TPSS run on AlBi2FeO6 (Fm-3m, no. 225) finished: density of states within about 0.2 eV of the Fermi energy = 0.683 states/eV per atom, spin polarisation of the electronic states near the Fermi level = -17.85 %, maximum atom-resolved spin moment = 3.058 Bohr magnetons
LAK run on MoP (P-6m2, no. 187), +3.38% shear deformation between [1-100] and [11-20] finished: density of states within about 0.2 eV of the Fermi energy = 0.376 states/eV per atom, average Fermi velocity = 6.243 10⁵ m/s, energy difference ΔE with respect to the unstrained lattice = 6.237 meV per atom, shear stress component = 3.990 GPa
GGA-PBEsol run on AlC2GeTi4 (P-6m2, no. 187), biaxially strained by +1.2% in the (0001) plane finished: density of states within about 0.2 eV of the Fermi energy = 0.390 states/eV per atom
r²SCAN run on Y2MnFeO6 (P-6m2) (remark: not the ground state) finished: density of states within about 0.2 eV of the Fermi energy = 0.076 states/eV per atom, spin polarisation of the electronic states near the Fermi level = -13.44 %, maximum atom-resolved spin moment = 3.725 Bohr magnetons
LDA run on BC3CoSc3 (Cm, no. 8) finished: density of states within about 0.2 eV of the Fermi energy = 0.459 states/eV per atom
GGA-PBEsol run on ordered Hf0.5Zr0.5Ni3 (P-6m2, no. 187), biaxially strained by -0.5% in the (10-10) plane finished: density of states within about 0.2 eV of the Fermi energy = 0.253 states/eV per atom, energy difference ΔE with respect to the unstrained lattice = 0.739 meV per atom, mean in-plane stress σ∥ (positive = tensile) = -1.785 GPa
LDA (VWN) run on Al2SeTe2 (R-3m, no. 166) finished: density of states within about 0.2 eV of the Fermi energy = 0.293 states/eV per atom
GGA-PBEsol run on Cu3Sb2 (Pn-3m, no. 224) finished: density of states within about 0.2 eV of the Fermi energy = 0.584 states/eV per atom
GGA-PBE run on Cu3In2Ni3 (R-3m, no. 166) finished: density of states within about 0.2 eV of the Fermi energy = 0.568 states/eV per atom
GGA-PBE run on Ti2NbGe6 (C222), -3% biaxial strain in the (010) plane, other dimensions held finished: density of states within about 0.2 eV of the Fermi energy = 0.333 states/eV per atom, energy difference ΔE with respect to the unstrained lattice = 33.34 meV per atom, mean in-plane stress σ∥ (positive = tensile) = -11.95 GPa
GGA-PBEsol run on CuRhTi2 (P4/mmm, no. 123) finished: density of states within about 0.2 eV of the Fermi energy = 1.170 states/eV per atom, average Fermi velocity = 2.068 10⁵ m/s
LDA run on B8CrFe (C2/m, no. 12) (remark: doubtful) finished: density of states within about 0.2 eV of the Fermi energy = 0.117 states/eV per atom
GGA-PBE run on BF4InTe (F-43m, no. 216), cell parameters taken from InBSeF4 (remark: doubtful) finished: density of states within about 0.2 eV of the Fermi energy = 0.051 states/eV per atom
PBE+D3 run on Bi2Sr2Zn (Ibam, no. 72), uniaxial strain ε = -1.2% along [001] finished: density of states within about 0.2 eV of the Fermi energy = 0.097 states/eV per atom, energy difference ΔE with respect to the unstrained lattice = 0.814 meV per atom, applied uniaxial stress (σ > 0 for tension) = -0.667 GPa
r²SCAN run on AuLi2P (P63/mmc, no. 194) finished: density of states within about 0.2 eV of the Fermi energy = 0.070 states/eV per atom
r²SCAN run on In2NSb (R3m, no. 160), uniaxial strain ε = +1.5% along [11-20] finished: density of states within about 0.2 eV of the Fermi energy = 0.294 states/eV per atom, energy difference ΔE with respect to the unstrained lattice = 0.670 meV per atom, applied uniaxial stress (σ > 0 for tension) = 0.560 GPa
LDA run on HfPd2Se2Te4 (P3m1, no. 156) finished: density of states within about 0.2 eV of the Fermi energy = 0.484 states/eV per atom
r²SCAN run on GeO2 (Fm-3m, no. 225) finished: density of states within about 0.2 eV of the Fermi energy = 0.009 states/eV per atom
GGA-PBE run on RuNbN (P3m1) finished: density of states within about 0.2 eV of the Fermi energy = 0.709 states/eV per atom, average Fermi velocity = 4.086 10⁵ m/s
optB86b-vdW run on ordered Hg0.5Zn0.5S0.5Te0.5 (R3m, no. 160) finished: density of states within about 0.2 eV of the Fermi energy = 0.063 states/eV per atom
GGA-PBEsol run on C3GeSn4 (P3m1, no. 156), biaxially strained by +0.75% in the (11-20) plane finished: density of states within about 0.2 eV of the Fermi energy = 0.263 states/eV per atom, energy difference ΔE with respect to the unstrained lattice = 0.964 meV per atom, mean in-plane stress σ∥ (positive = tensile) = 1.420 GPa
GGA-PBE run on LiO6W2 (Fm-3m, no. 225) finished: density of states within about 0.2 eV of the Fermi energy = 0.146 states/eV per atom
GGA-PBEsol run on Al2FeMnPt4 (R-3m, no. 166) finished: density of states within about 0.2 eV of the Fermi energy = 0.775 states/eV per atom, spin polarisation of the electronic states near the Fermi level = -46.41 %, maximum atom-resolved spin moment = 3.711 Bohr magnetons
PW91 run on As (Pm-3m) (remark: doubtful) finished: density of states within about 0.2 eV of the Fermi energy = 0.422 states/eV per atom